r²SCAN+U run on Ca1 Cd1 F8 U1 [I-4m2, #119] finished: magnitude of the spin contribution to the uranium magnetic moment in the presence of SOC = 1.62 Bohr magnetons, total spin magnetization with SOC = 1.90 μB per formula unit
DFT-r2SCAN run on Ag1 Al2 Co1 [P4/mmm, #123] (remark: metallic, and in good metals electrons carry most of the heat) finished: Pugh's ratio B/G = 1.99, longitudinal sound velocity vL = 5.81 km/s, transverse acoustic velocity = 3.19 km/s, Debye sound velocity vD = 3.55 km/s, θ_Debye = 441 K, minimum lattice thermal conductivity κ_min = 1.2 W/m-K
DFT-r2SCAN run on Eu1 Ge2 Rh1 Ru1 [I-4m2, #119], 151Eu Mössbauer effect finished: Eu IS vs. EuF3 = -7.8 mm/s, signed quadrupole coupling constant (QCC) of Eu = -18.11 mm/s, EFG Vzz (Eu) = -14.4 ×10²¹ V/m², Eu quadrupolar asymmetry parameter ηQ = 0.00
DFT-r2SCAN run on Ta4Ru5Ga [P4/mmm] finished: mean Ta Bader volume = 13.2 Å³, mean Ru Bader volume = 17.7 Å³, mean Ga Bader volume = 11.7 Å³
r²SCAN shifted to the HSE06 gap run on Rb2GaPu3O12 [C2/m] finished: zero-frequency electronic refractive index = 2.17, clamped-ion dielectric permittivity ε(∞) = 4.70, n at 589 nm = 2.38, Δn (long-wavelength limit) = 0.171, Δn(589 nm) = 0.385, direct optical absorption onset E_onset at 1 μm⁻¹ = 2.47 eV
DFT-r2SCAN run on Ca2 Fe2 N1 P2 [C2/m, #12] finished: largest local spin moment inside an integration sphere = 2.53 Bohr magnetons
DFT-r2SCAN run on Al10 Mg1 Rh2 [Cmcm, #63] finished: Im ε_inter at ħω = 3 eV = 20, Im ε_inter at ħω = 5 eV = 8.0
r²SCAN+U run on F5 Li1 Mn1 [Pmmn, #59] finished: formation energy from the elements = -2.7 eV atom⁻¹
r²SCAN+rVV10 run on O8 Rb8 Rh3 [C2/m, #12] finished: mean Rb Bader volume = 27.0 Å³, mean Rh Bader volume = 27.2 Å³, mean O Bader volume = 17.4 Å³
DFT-r2SCAN run on F1 O4 P1 Ti1 [C2/c, #15] finished: avg. Bader charge (Ti) = 2.49 e, avg. Bader charge (P) = 3.91 e, avg. Bader charge (O) = -1.43 e, avg. Bader charge (F) = -0.70 e
DFT-r2SCAN run on As1 Be1 Ca1 H1 [R-3m, #166] finished: n-type DOS effective mass = 1.1 m_0, Nc at room temperature = 2.9e+19 cm^-3, E_CB2 − E_CB1 = 1.23 eV, mh* = 0.44 m_0, effective hole mass for density of states calculations = 1.1 m_0, valence band effective density of states Nv at room temperature = 2.7e+19 cm^-3
DFT-r2SCAN run on Fe1 Mg1 Rh14 [P4/mmm, #123] finished: avg. Bader charge (Mg) = 1.61 e, avg. Bader charge (Fe) = 0.77 e, avg. Bader charge (Rh) = -0.17 e
DFT-r2SCAN run on La2CoCuN [P4/mmm] finished: La 5d PDOS per atom integrated over occupied states = 2.1, occupied La 5d band centre relative to EF = -2.21 eV, La 4f PDOS per atom integrated over occupied states = 0.2, occupied La 4f band centre relative to EF = -1.91 eV, Co 3d PDOS per atom integrated over occupied states = 7.6, occupied Co 3d band centre relative to EF = -2.27 eV
r²SCAN+U+rVV10 run on Cl4 Cs1 K1 Mn1 [P21/m, #11] finished: formation energy relative to the convex hull = 53 meV per atom, ρ = 2.87 g cm⁻³
DFT-r2SCAN run on CoIr5 [P-62m] finished: Co 3d contribution to N(EF) in states per eV per Co atom = 0.94, Ir 5d contribution to N(EF) in states per eV per Ir atom = 0.76
DFT-HSE06 run on FrV2SbO8 [P-3] finished: calculated VBM–CBM gap = 4.5 eV